Crystal; Space group; Functional; Cell volume per atom [Å3/atom]
In4NAs3; Pmm2; HSE; 25